| Compound | Space group | System | Functional | Result |
|---|---|---|---|---|
| InGa3AlN5 | R3m | under biaxial strain of -1.6% in the (0001) plane | HSE06 hybrid DFT | calculated smallest direct gap 1.935 eV; energy relative to the unstrained cell 8.154 meV/atom; mean in-plane stress, positive in tension -7.000 GPa |
| Sr2Ag2Se3 | C2/m | - | r²SCAN+D3(BJ)-ATM | mean electron mass 0.18 m_e |
| FeIr3 | P4/mmm | +2.4% biaxial strain in the (110) plane | PBEsol+DMFT | largest lasting moment of a d shell in the paramagnet 1.096 μB; largest instantaneous moment of a d shell 2.151 μB; mass enhancement of the quasiparticles 1.567 |
| SrCaMg3Ga | R3m | - | HSE06 hybrid DFT | density of states within about 0.4 eV of the Fermi level 0.537 states/eV per atom; highest zone-centre vibration of the computed cell 280.9 cm⁻¹; energy of mixing from Ca2Mg3Ga and Sr2Mg3Ga in the R-3m structure 3.129 meV/atom |
| Ge2Si7C | R3m | - | DFT-LDA | density of states within about 0.2 eV of the Fermi level 0.075 states/eV per atom |
| ScGaAl2N4 | Pm | - | DFT-LDA | hole mass (harmonic mean over directions) 2.634 m_e |
| Ag2TeI6 | R-3 | - | rVV10 | bulk modulus 21 GPa |
| Sc3Ru2Zn | P4/mmm | - | DFT-LDA | density of states within about 0.2 eV of the Fermi level 0.643 states/eV per atom |